Simulation summary

B2AsSb [P-4m2, no. 115] / DFT (r2SCAN) / a 3.549 Å / unit-cell parameter c 5.044 Å / density 5.706 g/cm³ / nearest-neighbor distance averaged over all atoms 2.149 Å
Na [Im-3m, no. 229] / DFT (PBEsol) / a 4.172 Å / density 1.051 g/cm³ / nearest-neighbor distance averaged over all atoms 3.613 Å / shortest Na–X distance (X any atom) 3.613 Å; vs observed: a = 4.291 Å (bcc, 293 K), density 970 kg/m³ (at STP)
ZnMg2O3 [I4/mmm, no. 139], biaxial ε∥ = +0.75%, (001) plane / DFT (PBEsol) / a 3.019 Å / unit-cell parameter c 12.61 Å / density 4.682 g/cm³ / nearest-neighbor distance averaged over all atoms 2.096 Å / shortest O–neighbor distance in the first coordination shell 2.085 Å / longest O–neighbour distance in the first coordination sphere 2.135 Å
RuWSi [F-43m, no. 216] / DFT (PBEsol) / a 5.771 Å / density 10.82 g/cm³ / nearest-neighbor distance averaged over all atoms 2.499 Å